DFT (PBEsol) predicts that ZnBe2N2 (P-3m1) (remark: doubtful) has a mean electron effective mass of 0.33 electron masses.
DFT (PBE) gives Li2SrNb2O7 (I4/mmm) (+1% uniaxial strain along [001]) a mean electron effective mass of 0.42 electron masses.